NaTl2IrCl6 [Fm-3m] by r2SCAN+rVV10 -> centre of gravity of the occupied Cl 3p states with respect to the top of the valence band -3.04 eV
Sr4GeAs4 [P4_2/nmc] by r2SCAN+rVV10 -> centre of gravity of the occupied As 4p states with respect to the top of the valence band -1.60 eV